First-principles data

## low-density non-crystalline InGaZnO4 (mass density 5.53 g/cm³), O atom (bonded to 2 In and 1 Ga; 3.83 Å from the defect) at an O vacancy (charge 0; the missing O was bonded to 4 In; nearest metals In at 2.0 Å, In at 2.1 Å, In at 2.5 Å, In at 2.5 Å and Ga at 3.5 Å)
DFT (r2SCAN) results
remark: such values missed their lab check; a learned potential made the glass
¹⁷O C_Q: 6.97 MHz
EFG tensor asymmetry: 0.14